First-principles data

Within PBEsol, SnSi3 (space group Pmmn) (under uniaxial strain of -3% in the [010] direction) is found to have a volume per atom of 23 Å3/atom.
Within r2SCAN, NbZnCu4 (space group F-43m) is found to have an electron-phonon mass enhancement parameter λ of 0.410 and a 300 K electron mean free path of 3.457 nm.